Computed values

La3Si6N11 [#100] by r2SCAN meta-GGA -> powder d_eff 3.69 pm/V, largest second-harmonic generation d coefficient for all-parallel polarisations 4.24 pm/V, Miller δ 0.053 pm/V
hexagonal K2SiF6 [P63mc] by r2SCAN meta-GGA -> powder d_eff 0.05 pm/V, largest second-harmonic generation d coefficient for all-parallel polarisations 0.05 pm/V, Miller δ 0.064 pm/V
Cd2BeO3 [Cmc21] by r2SCAN meta-GGA -> powder d_eff 6.50 pm/V, largest second-harmonic generation d coefficient for all-parallel polarisations 14.8 pm/V, Miller δ 0.148 pm/V
Au3La3Sb4 [#220] by r2SCAN meta-GGA -> powder d_eff 23.9 pm/V, largest second-harmonic generation d coefficient for all-parallel polarisations 32.7 pm/V, refractive index (RI) 4.756, Miller δ 0.002 pm/V
BaSc2O7B2 [#155] by r2SCAN meta-GGA -> powder d_eff 1.90 pm/V, largest second-harmonic generation d coefficient for all-parallel polarisations 2.75 pm/V, Miller δ 0.433 pm/V
NiNaIO6 [#149] by r2SCAN meta-GGA -> powder d_eff 10.1 pm/V, largest second-harmonic generation d coefficient for all-parallel polarisations 14.6 pm/V, Miller δ 0.178 pm/V
LaNiBi [F-43m] by r2SCAN meta-GGA -> powder d_eff 361 pm/V, largest second-harmonic generation d coefficient for all-parallel polarisations 493 pm/V, refractive index (RI) 4.552, Miller δ 0.047 pm/V
Zr3O3N2 [#36] by r2SCAN meta-GGA -> powder d_eff 4.42 pm/V, largest second-harmonic generation d coefficient for all-parallel polarisations 6.47 pm/V, Miller δ 0.050 pm/V
InZn2AgS4 [#121] by r2SCAN meta-GGA -> powder d_eff 11.0 pm/V, largest second-harmonic generation d coefficient for all-parallel polarisations 15.0 pm/V, Miller δ 0.088 pm/V
CdAg2SiTeSe3 [#8] by r2SCAN meta-GGA -> powder d_eff 43.1 pm/V, largest second-harmonic generation d coefficient for all-parallel polarisations 102 pm/V, Miller δ 0.141 pm/V
gallium(III) phosphate [#20] by r2SCAN meta-GGA -> powder d_eff 0.58 pm/V, largest second-harmonic generation d coefficient for all-parallel polarisations 0.79 pm/V, Miller δ 0.187 pm/V
AgAsO2 [#5] by r2SCAN meta-GGA -> powder d_eff 2.27 pm/V, largest second-harmonic generation d coefficient for all-parallel polarisations 3.72 pm/V, Miller δ 0.080 pm/V
beryllium monosulfide [#186] by r2SCAN meta-GGA -> powder d_eff 1.69 pm/V, largest second-harmonic generation d coefficient for all-parallel polarisations 3.24 pm/V, Miller δ 0.027 pm/V
Al2Se3 [Cc] by r2SCAN meta-GGA -> powder d_eff 12.6 pm/V, largest second-harmonic generation d coefficient for all-parallel polarisations 19.1 pm/V, Miller δ 0.138 pm/V
Ba4OBr6 [#186] by r2SCAN meta-GGA -> powder d_eff 0.26 pm/V, largest second-harmonic generation d coefficient for all-parallel polarisations 0.29 pm/V, Miller δ 0.021 pm/V
SnZrSe4 [#44] by r2SCAN meta-GGA -> powder d_eff 60.6 pm/V, largest second-harmonic generation d coefficient for all-parallel polarisations 102 pm/V, Miller δ 0.091 pm/V
SrK4Si3O9 [#40] by r2SCAN meta-GGA -> powder d_eff 0.14 pm/V, largest second-harmonic generation d coefficient for all-parallel polarisations 0.24 pm/V, Miller δ 0.040 pm/V
CdBeO2 [I-42d] by r2SCAN meta-GGA -> powder d_eff 3.42 pm/V, largest second-harmonic generation d coefficient for all-parallel polarisations 4.68 pm/V, Miller δ 0.100 pm/V
PtBaTeO6 [#149] by r2SCAN meta-GGA -> powder d_eff 1.74 pm/V, largest second-harmonic generation d coefficient for all-parallel polarisations 2.52 pm/V, Miller δ 0.063 pm/V
chalcopyrite magnesium germanium diarsenide by r2SCAN meta-GGA -> powder d_eff 107 pm/V, largest second-harmonic generation d coefficient for all-parallel polarisations 147 pm/V, Miller δ 0.146 pm/V
Nb12WO33 [C2] by r2SCAN meta-GGA -> powder d_eff 3.27 pm/V, largest second-harmonic generation d coefficient for all-parallel polarisations 6.67 pm/V, Miller δ 0.048 pm/V
gallium metaphosphate [#9] by r2SCAN meta-GGA -> powder d_eff 0.40 pm/V, largest second-harmonic generation d coefficient for all-parallel polarisations 0.61 pm/V, Miller δ 0.094 pm/V
TaCa2N3 [#36] by r2SCAN meta-GGA -> powder d_eff 3.80 pm/V, largest second-harmonic generation d coefficient for all-parallel polarisations 8.71 pm/V, Miller δ 0.059 pm/V
BiSrO3 [#146] by r2SCAN meta-GGA -> powder d_eff 12.9 pm/V, largest second-harmonic generation d coefficient for all-parallel polarisations 18.4 pm/V, Miller δ 0.282 pm/V